First-principles data

With DD-r2SCAN, we obtain for an O vacancy in m-hafnium oxide (oxygen site having 4 hafnium neighbours, mean distance 2.20 Å, excess of spin-up over spin-down worth 1 μB at charge -1 and 2 μB at charge -2) (remark: the spin is unsure; from an extrapolated curve; such values missed their lab check) a reorganization energy in charge state -2, from the optimized geometry of charge state -1 of 0.68 eV and a S (q = -2, from the q = -1 geometry) of 18.

Calculations on a Si self-interstitial in alpha-quartz silica (P3221) (M_tot = 1 μ_B at q = +3, M_tot = 0 μ_B at q = +2) with HSE06 hybrid DFT (remark: one charge is never the lowest (negative U); an unsure charge correction; such values missed their lab check) yield a reorganization energy in charge state +3, from the optimized geometry of charge state +2 of 1.86 eV, a S (q = +3, from the q = +2 geometry) of 44, an energy of the effective phonon mode at charge +3, 1D configuration coordinate for the +3/+2 transition of 37 meV, a reorganization energy in charge state +2, from the optimized geometry of charge state +3 of 1.77 eV, a S (q = +2, from the q = +3 geometry) of 52 and an energy of the effective phonon mode at charge +2, 1D configuration coordinate for the +3/+2 transition of 29 meV.